According to DFT (LDA), Sn2Pb7Si (Cm, no. 8) (under an applied pressure of 2 GPa) has a density of states within about 0.2 eV of the Fermi energy of 0.189 states/eV per atom. According to r2SCAN+rVV10, GeP4S7 (P-3m1, no. 164) has a theoretical VBM–CBM gap of 0.35 eV. At the r2SCAN+rVV10 level, Sn3HfSSe7 (Cm, no. 8) shows a formation energy of -0.72 eV per atom. At the DFT-PBEsol level, Na2LaReN4 (I-4, no. 82) shows a cell volume per atom of 17.4 Å³ per atom. According to rSCAN, K2ZrTaS6 (Fm-3m, no. 225) has a theoretical VBM–CBM gap of 0.00 eV. According to DFT-PBEsol, SrCd4Mg (P4/mmm, no. 123) has a cell volume per atom of 23.9 Å³ per atom. According to PET-OMat-S (machine-learned potential), NbWMo2Co12 (P-6m2, no. 187) has a Hill shear modulus of 123.9 GPa, a Young's modulus (Voigt–Reuss–Hill average) of 315.1 GPa, a C11 of 410.9 GPa, a C12 of 165.3 GPa, a C13 of 120.8 GPa and a C33 of 434.5 GPa. According to DFT-PBEsol, Sc4Co2NiZn (R-3m, no. 166) (under uniaxial strain of +4.5% in the [1-100] direction, other dimensions fixed) has a density of states within about 0.2 eV of the Fermi energy of 0.728 states/eV per atom, a strain energy per atom of 15.93 meV per atom and a σ_uniaxial (tensile > 0) of 6.898 GPa. According to DFT-r2SCAN, Cr5Ge3C (P6_3/mcm, no. 193) (-3.6% [0001] uniaxial strain) has a density of states within about 0.4 eV of the Fermi energy of 0.688 states/eV per atom, a spin polarization around the Fermi energy of 23.35 % and a largest atomic spin magnetic moment of 2.098 μB. At the DFT-r2SCAN level, SrCu2GeSb2 (P-3m1) (-1% biaxial strain in the (0001) plane) shows a density of states within about 0.2 eV of the Fermi energy of 0.094 states/eV per atom, a strain energy per atom of 1.448 meV per atom and a direction-averaged in-plane stress σip (positive for tension) of -1.028 GPa. According to DFT-r2SCAN, Co5Pd3 (R3m, no. 160) has a net spin moment of 1.34 μ_B/atom. At the PET-OMat-S (machine-learned potential) level, CsRb2TcO4 (I-4, no. 82) shows a lowest ω_opt(Γ) (< 0 if imaginary) of 53.65 cm^-1. According to DFT-PBEsol, Fe3Ni5 (R-3m) has a lowest ω_opt(Γ) (< 0 if imaginary) of 59.89 cm^-1. According to TPSS, a sheet of Ge2Bi2Se5 (-0.5% biaxial strain in its plane) has a theoretical VBM–CBM gap of 0.77 eV. According to PBEsol+D3, Rb2SiAsP (Ima2) (remark: doubtful: it includes the strain energy of another functional's geometry) has a formation energy of -0.55 eV per atom. At the DD-RSH-CAM level, SnGeO2 (Pc, no. 7) (-0.5% (010) biaxial strain) shows a theoretical VBM–CBM gap of 2.76 eV.